Calculated properties

With r2SCAN, we obtain for an O atom (of a hydroxyl; neighbours Zn at 2.06 Å (which has 4 O), Zn at 2.07 Å (4 O), In at 2.24 Å (6 O); H at 0.969 Å; 0.97 Å from the defect) at interstitial H (charge -1; as a hydroxyl; nearest metals Zn at 2.6 Å, Zn at 2.7 Å, In at 2.7 Å, In at 2.9 Å and Zn at 3.4 Å) in amorphous InGaZnO$_{4}$ (a-InGaZnO$_{4}$) (remark: not checked against measurements; a learned potential made the glass; it may ionize in a larger cell; metals trap two of the electrons, and in HSE06 such forms are almost never as stable as charge +1; without the cell's charged background, about 0.2 eV higher per unit of positive charge; with the core hole its sign may differ) an initial-state O 1s binding-energy shift (relative to its element's mean in the defect-free film) of 1.24 eV and an initial-state O 1s binding-energy shift (relative to the same atom without the defect) of 0.79 eV.